First-principles data

According to DFT-r2SCAN, Hf2CuIn [P4/mmm] has a ΔEf of -0.2 eV/atom. According to DFT-r2SCAN, monoclinic Cu₄PtO₅ [P2/m, no. 10] has a distance to the convex hull of 17 meV atom⁻¹, a cohesion energy of 4.26 eV/atom, a volumetric mass density of 7.85 g/cc and an energy of formation including the spin-orbit interaction of -0.713 eV/atom. According to DFT-r2SCAN, Y3MgIr8 [R3m] has a ΔEf of -0.7 eV/atom. According to DFT-r2SCAN, orthorhombic MgAgGa [Pmma, no. 51] has a real part of the dielectric function at 633 nm of -19 and an optical dielectric constant (imaginary part, 633 nm) of 26. According to DFT-r2SCAN, cubic Fr₂RbScF₆ [Fm3̄m, no. 225] has a mean atoms-in-molecules (AIM) charge on Fr of 0.94 e, a mean atoms-in-molecules (AIM) charge on Rb of 0.90 e, a mean atoms-in-molecules (AIM) charge on Sc of 2.23 e and a mean atoms-in-molecules (AIM) charge on F of -0.83 e. According to DFT-r2SCAN, monoclinic EuSnF₇ [P2₁/c, no. 14] has a calculated VBM–CBM gap of 0.9 eV. At the DFT-r2SCAN level, Tb2Ti2O7 [Fd-3m] shows a density-of-states mass of conduction electrons of 1.7 m_0, an effective conduction band density of states (300 K) of 5.6e+19 cm^-3, an energy distance from the lowest conduction band to the next of 0.00 eV, a mh* of 1.3 m_0, a valence-band density-of-states effective mass of 5.4 m_0 and a valence-band effective DOS at 300 K of 3.1e+20 cm^-3. According to DFT-r2SCAN, ScMn2Al [P4mm] has a net magnetization of 0.0 μ_B/atom. According to DFT-r2SCAN, rhombohedral SrCa₂Ag₂Ge₂ [R3̄m, no. 166] has a ΔEf of -0.5 eV/atom. According to DFT-r2SCAN, AgSiP [R3m] has a dE_g/dP of -2.2 meV/GPa, a calculated band gap volume deformation potential of 0.16 eV, a calculated derivative of the smallest direct gap with respect to ln V of 2.10 eV and a bulk modulus of elasticity of 70.0 GPa. At the DFT-r2SCAN level, triclinic Gd₂Ge₂O₇ [P1, no. 1] shows an incompressibility of 125 GPa. According to DFT-r2SCAN, tetragonal Y₅AuIn₄ [P4/mmm, no. 123] has a density of states at the Fermi level with spin-orbit coupling of 0.60 per eV per atom.